| Compound | Symmetry | Method | Compression modulus [GPa] |
|---|---|---|---|
| IrOs2O6 | P42/mnm | r²SCAN | 299 |
| triclinic Fe2NiRhAs8 | No. 2 | r²SCAN | 129 |
| hexagonal TmMg7B16 | No. 191 | GGA-PBEsol | 156 |
| alpha-ThSi2 | - | r²SCAN | 111 |